Calculated properties

Ru(0001) surface with a 1/4 ML p(2×2) oxygen adlayer in hcp hollow sites, O atom (bonded to S) of intact adsorbed MeSO3H, coverage 0.99 × 10¹⁴ cm⁻²
functional: PBEsol ΔSCF on r²SCAN+rVV10 geometries
remark: not checked against measurements; at best metastable, as a reacted form is lower
core-level O 1s binding-energy shift (relative to O bonded to S in gaseous MeSO3H, 1.43 Å from its heavy neighbour, after adding the adsorbate-free surface's work function): -1.28 eV

fluorinated α-Al2O3(0001), with 15.3 F per nm², ligand transfer F* + SiBr4 → Br* + SiFBr3, which hands Br to a top Al atom (originally bonded to 3 O and 3 F), 1.37 nm² cell
functional: r²SCAN+rVV10
zero-point correction to the activation barrier (from the adsorbed state): -0.02 eV
zero-point correction to the transition-state energy (relative to the separated reactants): -0.01 eV
zero-point correction to the adsorption energy before reaction: 0.01 eV

thermal ALD of Ir on Ir(111) from Ir(CH2CHCH2)3, then CH3CH2I, then H2, doses: 10 Pa for 2 s then 100 Pa for 10 s then 100 Pa for 10 s, with 5 s purges
functional: a mean-field microkinetic model on r²SCAN+rVV10//rev-vdW-DF2 (worse than guessing on published processes)
remark: this model missed its lab check; the precursor already loosens a ligand as it lands; the model has no sink for the precursor's carbon, so any that stays limits growth; self-limited growth
net Ir growth per cycle (200 °C): 1.4 atoms/nm²
net Ir growth per cycle (300 °C): 1.9 atoms/nm²

Pd_n cluster (n = 4) adsorbed on a 1T-phase HfS₂ monolayer, best structure from the search, no reaction with the substrate
functional: rev-vdW-DF2
remark: the same calculation in r2SCAN+rVV10 missed its lab check
binding energy per atom against isolated adatoms (positive if bound): -0.27 eV
energy to detach one atom as an isolated adatom: -0.52 eV
energy per atom relative to the bulk metal: 0.90 eV
binding energy per atom against free atoms (positive if bound): 3.13 eV

hydroxylated monoclinic ZrO₂(1̄11) surface bearing 2.3 terminal OH, 2.3 bridging OH and 2.3 H₂O per nm², reaction O-H* + Si2Cl6 → O-Si(SiCl3)Cl2* + HCl (first ligand exchange; SiCl3 = trichlorosilyl), periodic cell with a 1.33 nm² cross section
functional: r²SCAN+rVV10
remark: other bonds change too; the saddle covers only a later part of the step
zero-point correction to the activation barrier (from the start of the path): -0.08 eV
zero-point correction to the transition-state energy (relative to the separated reactants): -0.06 eV

anatase-type TiO₂ with Ti-site co-doping by 3 V and 1 Li per 16 formula units, relaxed to zero stress, lowest-energy configuration sampled, SG P1
functional: HSE06 on r²SCAN+rVV10 geometries
remark: not checked against measurements
calculated band gap: 3.33 eV

AlN(0001) with 0.75 ML OH and 0.25 ML H₂O together capping every top Al atom, surface O atom (bonded to H and Al; accepting an H bond from O; level with the adsorbate-free surface's top heavy atom; one of 2 alike) beside reacted Hf(NMe2)4 (turned into C8H26HfN4 (with H2 from the slab, on O)), coverage 1.00 × 10¹⁴ cm⁻²
functional: r²SCAN on r²SCAN+rVV10 geometries
remark: the slab has an unscreened polarization field; the surface is metastable, as it has a lower form; other products may be lower
Bader charge of O (ground state): -1.46 e
Bader charge of O (with the core hole, counting its charge): -0.88 e
range of the initial-state O 1s shifts over the like atoms (highest less lowest): 0.16 eV

clean Si(111)-2×2, adatom reconstruction, reaction GeCl4(g) → GeCl3* + Cl* (dissociative adsorption; GeCl3 goes to the Si rest atom and Cl to the Si adatom) at an adatom and the nearest rest atom (bare Si and bare Si), periodic cell with a 1.54 nm² cross section
functional: r²SCAN+rVV10
zero-point correction to the adsorption energy before reaction: 0.01 eV
zero-point correction to the reaction energy (from the separated reactants to the product): 0.05 eV